Simulation summary

At the r2SCAN+rVV10 level, the reaction [C5H14NSi]* + Ta(NMe2)5 → NMe2* + [C5H14NSi]Ta(NMe2)4* (Ta(NMe2)5 = pentakis(dimethylamido)tantalum) at a full inhibitor layer of (dimethylamino)trimethylsilane (bound by SiMe3(NMe2) → SiC5H14N* + ½ H2; 2.0 per nm²) on bare W(110) (1.48 nm² cell) (remark: not checked against measurements; from a constrained structure, not a true saddle) shows an energy of the transition state with respect to the separated reactants of 3.92 eV and an energy barrier with respect to the adsorbed state of 4.55 eV.

According to HSE06 (relaxed in HSE06), N_O in amorphous In-Ga-Zn-O (In:Ga:Zn = 1:1:2) (where the host O had one 1.88 Å bond to Ga and three bonds to Zn of 2.02, 2.07 and 2.08 Å) (remark: a learned potential made the glass; not checked against measurements, and a related check on crystals missed; the RPA puts such levels lower in energy; one site in one model; may include the glass's own relaxation; includes a lasting rearrangement of the glass) has a charge-state transition level (+/-) under the CBM of 1.61 eV.

According to HSE06 on r2SCAN geometries, an O atom (bonded to 1 In, 1 Ga and 2 Zn at 1.82 to 2.24 Å) in a-InGaZnO₄ cooled at a rate of 3 × 10¹² K/s (non-defective cell, melt-quench realization 3) (remark: such values missed their lab check; a learned potential made the glass) has a C_Q (e²qQ/h) of ¹⁷O of 2.49 MHz.

At the transition-state theory on r2SCAN+rVV10 level, the reaction Ru(tmm)(CO)3 → Ru(tmm)(CO)2* + CO* (Ru(tmm)(CO)3 = tricarbonyl(trimethylenemethane)ruthenium) at a full inhibitor layer of ethanethiol (bound by EtSH → C2H5S* + ½ H2; 6.3 per nm²) on clean (0001) facet of Ru (lateral cell area 1.57 nm², under 10 Pa of gas) (remark: not checked against measurements; a higher saddle may lie on the way; a spectator ligand has slipped on or left its metal; an unconfirmed saddle; the inhibitors move aside, over an unknown barrier; the product can fall back, so it assumes a further step that takes 1 s; with estimated vibrations) shows a log10 of the net rate per site in s⁻¹ at 150 °C, for this reaction in the absence of competing ones of -37.2, a log10 of the net rate per site in s⁻¹ at 250 °C, for this reaction in the absence of competing ones of -32.9 and a log10 of the net rate per site in s⁻¹ at 350 °C, for this reaction in the absence of competing ones of -29.9.

At the ωB97X-D3(BJ) level, the transition state of the gas-phase protolysis RhCp(CO)2 + CH3OH → Rh(CH3O)(CO)2 + CpH (singlet pathway) shows a breaking Rh–C bond length of 2.38 Å, a Mayer bond order of the breaking Rh–C bond of 0.64, a breaking H–O bond length of 1.40 Å, a Mayer bond order of the breaking H–O bond of 0.24, a length of the developing rhodium–oxygen bond of 2.03 Å and a MBO(Rh···O) for the bond being formed of 0.48.

According to r2SCAN+rVV10, pentakis(dimethylamido)tantalum adsorbed on amorphous HfO₂ with 6.7 OH/nm² (1.19 nm² of surface per supercell) (remark: a lower, reacted state exists; one patch of a glass that a learned potential made) has a shortest distance from the molecule's Ta to the surface's O of 2.27 Å, a shortest distance from the molecule's N to the surface's H of 1.62 Å, a maximum fractional increase in the molecule's Ta-N bond length upon adsorption of 6 % and a net molecular charge in the adsorbed state (Bader partitioning) of 0.04 e.

At the PBE0-D3(BJ)//ωB97X-D3(BJ) level, the gas-phase dissociative electron attachment e⁻ + SiCl3(NEt2) → SiCl2(NEt2) + Cl⁻ (remark: not checked against measurements) shows a thermodynamic energy threshold E_thr at 0 K of 1.10 eV.

At the r²SCAN level, V_Si in rhodium silicide RhSi (Pnma, no. 62) shows a ΔV_rel, 96-site supercell of -4.0 Å³.

According to LAK on r2SCAN geometries, an H atom (neighbours In at 1.75 Å (which has 4 O); nearest O at 2.49 and 2.77 Å) at an O vacancy holding one H (charge -1; as H on metal; the missing O was bonded to 3 In; nearest metals Ga at 1.6 Å, In at 2.1 Å, In at 2.1 Å, In at 2.2 Å and In at 3.9 Å) in a-In–Ga–Zn–O with cation ratio In:Ga:Zn = 10:1:1 (remark: such values missed their lab check, which had only other elements; a learned potential made the glass; it may ionize in a larger cell; metals trap two of the electrons, and in HSE06 such forms are almost never as stable as charge +1) has a ²H quadrupolar coupling constant (C_Q) of 0.059 MHz and an asymmetry parameter of the nuclear quadrupole interaction of 0.07.

According to transition-state theory on rev-vdW-DF2//r2SCAN+rVV10, bis(ethylbenzene)molybdenum adsorbed on a full inhibitor layer of acetylacetone (enol) (bound by Hacac → C5H7O2* + ½ H2; 3.4 per nm²) on clean TiN(100) (lateral cell area 1.78 nm², under 10 Pa of gas) (remark: not checked against measurements; with estimated vibrations) has a log10(equilibrium coverage) of the molecularly adsorbed species at 250 °C, as a fraction of sites and with reactions neglected of -9.7.

According to rev-vdW-DF2//r2SCAN+rVV10, H₂O on unpassivated Ge(111) (2×2) with adatoms and rest atoms (adsorbed as the whole molecule, 0.60 per square nanometre) (remark: the same calculation in r2SCAN+rVV10 missed its lab check) has an energy of adsorption, negative when adsorption is favorable of -0.24 eV.

According to LAK on r2SCAN geometries, an O atom (bonded to 2 In and 1 Zn; 2.67 Å from the defect) at an O vacancy (charge +2; the missing O was bonded to 2 In and 1 Zn; nearest metals In at 2.0 Å, In at 2.1 Å, Zn at 2.8 Å, Zn at 3.3 Å and Zn at 3.5 Å) in a-InZnO (In:Zn = 1:1) (remark: such values missed their lab check; a learned potential made the glass) has a C_Q (e²qQ/h) of ¹⁷O of 4.48 MHz.

According to r2SCAN on r2SCAN+rVV10 geometries, a C atom (in C8H12HfNO2; bonded to H and 2 O) of the adsorbed product of the step O-Hf(C5H5)(NMe2)2* + HCOOH → O-Hf(C5H5)(NMe2)(O2CH)* + HNMe2 (earlier: HfCp(NMe2)3 binds at O-H and loses NMe2 as HNMe2) on α-cristobalite SiO₂(101) surface with 4.9 single silanol groups per nm² (coverage = 0.61/nm2) (remark: the product may have lower forms) has a ground-state QTAIM charge of C of 1.64 e.

According to transition-state theory on rev-vdW-DF2//r2SCAN+rVV10, the reaction Ru(EtCp)2 → C14H17Ru* + H* (by C-H scission; Ru(EtCp)2 = bis(ethylcyclopentadienyl)ruthenium) at a full inhibitor layer of acetic acid (bound by AcOH → C2H3O2* + ½ H2; 6.8 per nm²), less one molecule per cell, on bare Co(0001) (1.47 nm² cell, gas at 10 Pa) (remark: not checked against measurements; with estimated vibrations) has an Arrhenius activation energy of the reaction from the adsorbed state at 250 °C of 1.40 eV, a log10 k_fwd (k_fwd in s⁻¹, adsorbed reactant) at 250 °C of -0.4, a log10 of the rate constant of the reverse reaction in s⁻¹ at 250 °C of 10.1 and a log10 γ (γ = reaction probability per collision) at 250 °C of -11.6.

According to DD-r2SCAN, Cu_Ga in beta-Ga₂O₃ (gallium site having 6 oxygen neighbours, mean distance 2.00 Å, excess of spin-up over spin-down worth 3 μB at charge +1 and 2 μB at charge 0) (remark: the host also self-traps holes; such values missed their lab check) has a Franck-Condon photoionization energy for hole release from charge +1 of 2.27 eV.

At the rev-vdW-DF2 level, the elementary step MoOCl₄* + Si* → MoOCl₃* + SiCl* on Mo(321) (remark: this method puts whole depositions too far uphill) shows a reaction energy for separately adsorbed reactants and products of -0.23 eV.